First-principles data

luberoite (Pt$_{5}$Se$_{4}$) by r2SCAN meta-GGA → Pt-5d N(E$_{F}$) per eV per Pt atom 0.26, Se-4p N(E$_{F}$) per eV per Se atom 0.28
LaCuAgSi$_{2}$ (space group I$\bar{4}$m2) by r2SCAN meta-GGA → La-5d N(E$_{F}$) per eV per La atom 0.39, La-4f N(E$_{F}$) per eV per La atom 0.081, Cu-3d N(E$_{F}$) per eV per Cu atom 0.095, Ag-4d N(E$_{F}$) per eV per Ag atom 0.061, Si-3p N(E$_{F}$) per eV per Si atom 0.27